Compound  Symmetry  Case  Functional  Result
hexagonal Ti4InN2S  P-6m2  -2.4% biaxial strain in the (11-20) plane  HSEsol  V/N 12.3 Å3/atom
tetragonal Cu2SnSiP4  I-4  -  HSE06  DOS within ~0.2 eV of E_F 0.396 states/eV per atom
trigonal TiNi2Si6  P-3m1  -2% biaxial strain in the (0001) plane  r²SCAN  lattice strain perpendicular to the (0001) planes 1.142 %
monoclinic SbSe2  C2/m  +3% biaxial strain in the (001) plane  rev-vdW-DF2  V/N 29.7 Å3/atom
rhombohedral Lu2S3  R-3m  +2% biaxial strain in the (0001) plane, other dimensions held  HSE06+D3  computed smallest valence-to-conduction band gap at the same k-point 3.652 eV; hole effective mass m_h* harmonically averaged over directions 0.846 m_0; strain energy 7.481 meV atom⁻¹; mean biaxial stress (tension positive) 2.416 GPa
cubic NaSr4Ta3O12  Im-3m  -  MN12-SX  computed smallest valence-to-conduction band gap at the same k-point 4.942 eV
trigonal NaGeBiTe3  P3m1  +1% uniaxial strain along [0001]  HSE06  a-axis length 4.348 Å; unit-cell edge length c 11.37 Å; crystal density 6.131 g cm⁻³; average nearest-neighbor distance 3.070 Å; shortest Ge–X distance (X in the first shell) 2.899 Å; longest Ge–neighbour distance in the first coordination sphere 3.199 Å
rhombohedral CaZnAsI  R-3m  +1.8% shear strain between [1-100] and [0001]  SOGGA  hole effective mass m_h* harmonically averaged over directions 0.269 m_0